Computed values

AM05 gives monoclinic Ag4Au2Mn2Pd3 (C2/m) (no spin) a N(E) within ~0.4 eV of E_F of 1.538 states/eV per atom.
HLE17 predicts that trigonal C4HfSi2Zr (P3m1) (+4.5% biaxial strain in the (0001) plane) has an E_onset (α = 10 μm⁻¹) of 1.649 eV, a power reflection coefficient at 589 nm of 31.31 %, an index of refraction at 589 nm of 3.174, an optical constant k at λ = 589 nm of 1.030, an index of refraction at 193 nm of 2.000 and an optical constant k at λ = 193 nm of 2.222.
r²SCAN predicts that cubic BiCs2I6In (Fm-3m) (+3% biaxial strain in the (111) plane) has a strain energy per atom of 4.170 meV per atom and an avg. in-plane stress (+ = tension) of 0.444 GPa.
PET-OMat-S (machine-learned potential) predicts that MnWCr4 (Pmma) has a V/N of 12.7 Å3/atom.
GGA-PBEsol gives tetragonal Fe5Mn3 (I4/mmm) a lowest zone-center optical phonon frequency (negative if imaginary) of 194.2 1/cm.
r²SCAN predicts that orthorhombic ordered Ge1.5Si1.5C (Pmm2) (-3.6% uniaxial strain along [001]) has a V/N of 15.6 Å3/atom.
GGA-PBEsol gives tetragonal CoMo2 (I4/mcm) (-0.75% uniaxial strain along [110]) a N(E) within ~0.2 eV of E_F of 1.059 states/eV per atom, a strain energy per atom of 0.648 meV per atom and a uniaxial stress (+ tensile, − compressive) of -2.123 GPa.
r²SCAN gives HfTi5Ge4 (P4/m) a theoretical bandgap energy of 0.00 eV.
GGA-PBEsol predicts that monoclinic Cu6Pd2Pt (C2/m) has a theoretical bandgap energy of 0.00 eV.
r²SCAN gives trigonal Cl6KNiRh (P-31c) (remark: doubtful: it includes the strain energy of another functional's geometry) a ΔE_f of -1.23 eV/atom.
r²SCAN predicts that cubic NTiY3 (Pm-3m) (remark: doubtful: two programs disagree under PBEsol) has a net magnetization of 0.79 μB per atom.
r2SCAN+D3(BJ)-ATM+SOC predicts that orthorhombic Cd3Se4TeZn2 (Imm2) has a V/N of 26.9 Å3/atom.